{"compound": "a-InGaZnO₄ at a low density of 4.75 g/cm³", "system": "H atom (neighbours Ga at 1.63 Å (which has 3 O), In at 2.25 Å (5 O); nearest O at 2.64 and 2.67 Å) at an O vacancy holding one H (charge +1; as H on metal; the missing O was bonded to 2 Ga and 1 Zn; nearest metals Zn at 2.0 Å, Ga at 2.5 Å, Ga at 3.3 Å, In at 3.6 Å and In at 3.7 Å)", "method": "r²SCAN", "remark": "such values missed their lab check, which had only other elements; a learned potential made the glass; includes a lasting rearrangement of the glass", "²H quadrupole coupling constant C_Q [MHz]": 0.053, "EFG asymmetry parameter η": 0.35}